Simulation summary

amorphous In-Zn oxide (In:Zn = 2:1), In atom (bonded to 5 O at 2.09 to 2.24 Å), defect-free, quenched sample 5 by r²SCAN (remark: such values missed their lab check, which had only other elements; a learned potential made the glass) => C_Q (e²qQ/h) of ¹¹⁵In 187 MHz, EFG asymmetry parameter η 0.57